Simulation summary

crystal; symmetry; theory; formation energy [eV per atom]
tetragonal LaMn2Ge2; I4/mmm, no. 139; r2SCAN meta-GGA; -0.7
cubic Ba4Ag3Si20; P-43n, no. 218; r2SCAN meta-GGA; -0.1